{"formula": "FeCo₅Al₄", "case": "(110) slab, thickness ~8 Å, Sn replacing the outermost Al atoms", "xc": "vdW-DF2", "magnetic moment [μB per atom]": 0.47}
{"formula": "Fe₂PtNi(101̄0) slab", "sg": "R3̄m", "case": "t_film = 6.8 Å", "xc": "DFT-PBEsol", "magnetic moment [μB per atom]": 1.70}
{"formula": "Zr₃Mn₂Zn(110) slab", "sg": "P4/mmm", "case": "t_film = 4.5 Å", "xc": "r2SCAN+SOC", "magnetic moment [μB per atom]": 0.48}
{"formula": "CsGdTe₄(100) slab", "sg": "P4/nbm", "case": "t_film = 6.8 Å", "xc": "PBEsol+U+SOC", "magnetic moment [μB per atom]": 1.16}
{"formula": "Co₃Si(101) slab", "sg": "I4/mcm", "case": "t_film = 6.0 Å", "xc": "DFT-PBEsol", "magnetic moment [μB per atom]": 0.85}
{"formula": "Cr₅Al(100) slab", "sg": "Cmmm", "case": "t_film = 8.2 Å", "xc": "DFT-r2SCAN", "remark": "doubtful", "magnetic moment [μB per atom]": 0.61}
{"formula": "LaYMo₂O₈", "sg": "I4̄m2", "xc": "DFT-PBEsol", "magnetic moment [μB per atom]": 0.16}
{"formula": "CoPdSi(100) slab", "sg": "P4/nmm", "case": "t_film = 3.5 Å", "xc": "PBEsol+SOC", "magnetic moment [μB per atom]": 0.35}
{"formula": "CrRh₂Te₄(001) slab", "sg": "C2/m", "case": "t_film = 17.8 Å", "xc": "DFT-PBEsol", "magnetic moment [μB per atom]": 0.41}
{"formula": "full-Heusler CrCo₂Ge", "xc": "DFT-PBEsol", "magnetic moment [μB per atom]": 1.00}
{"formula": "Sc₂MnNiO₆(010) slab", "sg": "P2₁/c", "case": "t_film = 5.3 Å", "xc": "DFT-PBEsol", "remark": "not the ground state", "magnetic moment [μB per atom]": 0.50}
{"formula": "Ti₄SnTe₈", "sg": "F4̄3m", "xc": "DFT (LDA)", "magnetic moment [μB per atom]": 0.15}
{"formula": "GdLuO3", "sg": "Pnma", "case": "(001) surface, 5.6 Å film", "xc": "DFT-PBEsol", "magnetic moment [μB per atom]": 1.40}
{"formula": "FePd8Ni2", "sg": "C2/m", "xc": "r2SCAN+rVV10", "magnetic moment [μB per atom]": 0.72}
{"formula": "NpSeO₅", "sg": "P2₁/m", "xc": "rVV10", "magnetic moment [μB per atom]": 0.14}
{"formula": "MnFe₂PdNi₂", "case": "(110) slab, thickness ~7 Å, Pt replacing the outermost Mn atoms", "xc": "mBEEF", "magnetic moment [μB per atom]": 1.68}
{"formula": "YNpSb₂(110) slab", "sg": "P4/mmm", "case": "t_film = 6.1 Å", "xc": "DFT (LDA)", "magnetic moment [μB per atom]": 0.99}
{"formula": "Cr₄AgZnTe₄Se₄", "sg": "Imm2", "xc": "DFT-r2SCAN", "magnetic moment [μB per atom]": 0.82}
{"formula": "PdNi5", "sg": "P-62m", "case": "(10-10) surface, 11.3 Å film", "xc": "DFT-PBEsol", "magnetic moment [μB per atom]": 0.62}
{"formula": "Fe₃Ni₅", "sg": "R3m", "xc": "DFT-r2SCAN", "magnetic moment [μB per atom]": 1.51}
{"formula": "manganese orthogermanate", "case": "(010) slab, ~14 Å thick", "xc": "DFT-PBEsol", "remark": "not the ground state", "magnetic moment [μB per atom]": 1.42}
{"formula": "WRu₂Si", "case": "(110) slab, about 8 Å thick, orientation given in the ordered crystal's axes, with iron in place of the outermost ruthenium", "xc": "DFT-HSE06", "magnetic moment [μB per atom]": 0.51}
{"formula": "FeCo₃Ni₈", "sg": "P3̄1m", "xc": "DFT (LDA)", "magnetic moment [μB per atom]": 1.03}
{"formula": "Pu₂Pd₂In(100) slab", "sg": "P4/mbm", "case": "t_film = 11.1 Å", "xc": "DFT (LDA)", "remark": "not the ground state", "magnetic moment [μB per atom]": 2.15}
{"formula": "Co₅Si(110) slab", "sg": "P4/mmm", "case": "t_film = 9.1 Å", "xc": "DFT-r2SCAN", "magnetic moment [μB per atom]": 1.32}
{"formula": "PtCo3Ni", "sg": "Cm", "xc": "DFT-r2SCAN", "magnetic moment [μB per atom]": 1.32}
{"formula": "Ir₄Ni₅(100) slab", "sg": "I4/mmm", "case": "t_film = 7.8 Å", "xc": "DFT-r2SCAN", "magnetic moment [μB per atom]": 0.71}
{"formula": "Mn₂CoZn", "sg": "F4̄3m", "xc": "DFT-r2SCAN", "magnetic moment [μB per atom]": 1.83}
{"formula": "YMnSiN", "case": "(100) film, about 7 Å thick (on the ordered crystal's own axes), with Fe for the outermost Mn", "xc": "HISS", "magnetic moment [μB per atom]": 0.53}
{"formula": "Fe₅Co₃Pd₂(101) slab", "sg": "P4/mmm", "case": "t_film = 5.4 Å", "xc": "DFT-r2SCAN", "magnetic moment [μB per atom]": 2.16}
{"formula": "Ho₂PdZn", "sg": "P4/mmm", "xc": "DFT-PBEsol", "magnetic moment [μB per atom]": 1.79}
{"formula": "Ti₂Nb₂Mo₂CoCu", "sg": "P4̄m2", "xc": "DFT-HSE06", "magnetic moment [μB per atom]": 0.16}